{"compound": "AgMn(SeO4)2", "space_group": "P-1", "method": "DFT-r2SCAN", "magnetization M [Bohr magnetons per atom]": 0.00}
{"compound": "TlGd2CuS4", "space_group": "Cmcm", "method": "r2SCAN shifted to the HSE06 gap", "computed optical absorption onset relative to Eg [eV]": 1.02, "direct absorption onset at α = 10 μm⁻¹ [eV]": 3.24, "absorption coefficient at 589 nm from direct transitions [per μm]": 0.00, "maximum theoretical PV efficiency for a 0.5-micrometer-thick absorber (direct absorption only) [%]": 9.7}
{"compound": "Ca3SbBr3", "space_group": "Pm-3m", "method": "r2SCAN+rVV10", "electron DOS mass mde [mₑ]": 1.3, "effective density of states at the conduction band edge at room temperature [cm^-3]": 3.6e+19, "energy difference between the first and second conduction bands [eV]": 0.00, "effective hole mass [mₑ]": 0.50, "valence-band density-of-states effective mass [mₑ]": 0.97, "effective valence band density of states (300 K) [cm^-3]": 2.4e+19}
{"compound": "YFe4P2", "space_group": "P4_2/mnm", "method": "DFT-r2SCAN", "magnetization M [Bohr magnetons per atom]": 1.47}
{"compound": "LaBr2F", "space_group": "P6_3/mmc", "method": "r2SCAN+rVV10", "magnitude of e²qQ/h at the Br site [MHz]": 14.5, "highest-frequency Br NQR line [MHz]": 7.27, "electric field gradient Vzz at F [×10²¹ V/m²]": -4.98, "asymmetry parameter η of the F EFG tensor": 0.00}
{"compound": "ZnCrSnS4", "space_group": "Imma", "method": "DFT-r2SCAN", "magnetisation μ0M [T]": 0.23, "spin polarization at the Fermi level [%]": 26}
{"compound": "Zr4CuInC2", "space_group": "P-6m2", "method": "DFT-r2SCAN", "calculated density [g/cm3]": 6.87}
{"compound": "MnCoP", "space_group": "Pnma", "method": "DFT-r2SCAN", "interband ε2 averaged over 800–2500 nm": 32}
{"compound": "Ca6PtAu5", "space_group": "Cmmm", "method": "DFT-r2SCAN", "interband part of Im ε(ω) at a photon energy of 3 eV": 6.2, "interband part of Im ε(ω) at a photon energy of 5 eV": 5.2}
{"compound": "Be2Te7Cl6", "space_group": "Pnnm", "method": "r2SCAN+rVV10 shifted to the HSE06 gap", "RI at 589 nm (along a)": 4.01, "refractive index n along [010] at λ = 589 nm": 2.64, "refractive index n in the crystallographic c direction at λ = 589 nm": 3.77}
{"compound": "C3H5N5O2", "space_group": "C2/c", "method": "r2SCAN+rVV10", "VB1–VB2 splitting [eV]": 0.00}
{"compound": "Mg6Ir11B5", "space_group": "Pmm2", "method": "DFT-r2SCAN", "atomic volume [Å³ per atom]": 13.0}
{"compound": "BaScBS4", "space_group": "P2_1/m", "method": "DFT-r2SCAN", "remark": "elastically unstable", "elastic stiffness constant C46 [GPa]": -2.1}
{"compound": "Pd7SnSe2", "space_group": "I4/mmm", "method": "DFT-r2SCAN", "spectral reflectance R(λ) at 450 nm [%]": 47, "spectral reflectance R(λ) at 550 nm [%]": 51, "spectral reflectance R(λ) at 633 nm [%]": 57, "spectral reflectance R(λ) at 650 nm [%]": 58}
{"compound": "SrLaS2F", "space_group": "P4/nmm", "method": "DFT-r2SCAN", "compression modulus [GPa]": 59}
{"compound": "Zr2RhGa2", "space_group": "C2/m", "method": "DFT-r2SCAN", "electric field gradient Vzz at Rh [×10²¹ V/m²]": -6.21, "asymmetry parameter η of the Rh EFG tensor": 0.14}
{"compound": "Ti4GeTe8", "space_group": "R3m", "method": "r2SCAN+rVV10", "ΔEf [eV/atom]": -0.70}
{"compound": "CsCdScSe3", "space_group": "P2_1/m", "method": "r2SCAN+rVV10", "atomic volume [Å³ per atom]": 30.0}
{"compound": "Y2Mn3RuGe4", "space_group": "P-4m2", "method": "DFT-r2SCAN", "electric field gradient Vzz at Y [×10²¹ V/m²]": -2.34, "asymmetry parameter η of the Y EFG tensor": 0.01, "electric field gradient Vzz at Ru [×10²¹ V/m²]": 0.06, "asymmetry parameter η of the Ru EFG tensor": 0.00, "magnitude of e²qQ/h at the Ru site [MHz]": 0.635, "highest-frequency Ru NQR line [MHz]": 0.191}
{"compound": "MoMn4Ga", "space_group": "F-43m", "method": "DFT-r2SCAN", "absorption cross section per unit volume of a small sphere in water from 400 to 700 nm [μm²/μm³]": 10, "absorption cross section per unit volume of a small sphere in water from 700 to 1350 nm [μm²/μm³]": 3.0}
{"compound": "Nb2O3F3", "space_group": "R-3m", "method": "DFT-r2SCAN", "compression modulus [GPa]": 156}
{"compound": "SrSmCuSe2S", "space_group": "Cmcm", "method": "DFT-r2SCAN", "electron DOS mass mde [mₑ]": 0.62, "effective density of states at the conduction band edge at room temperature [cm^-3]": 1.2e+19, "energy difference between the first and second conduction bands [eV]": 0.41, "effective hole mass [mₑ]": 1.0, "valence-band density-of-states effective mass [mₑ]": 1.3, "effective valence band density of states (300 K) [cm^-3]": 3.8e+19}
{"compound": "C15H18N2O2", "space_group": "P1", "method": "DFT-HSE06", "computed Eg [eV]": 3.60}
{"compound": "C22H34Co2N2O20", "space_group": "P-1", "method": "r2SCAN+rVV10", "shortest H–O bond length [Å]": 0.97, "shortest N–H bond length [Å]": 1.04, "shortest H–C bond length [Å]": 1.08, "shortest C–O bond length [Å]": 1.26, "C–C nearest-neighbor distance [Å]": 1.39, "shortest Co–O bond length [Å]": 2.03}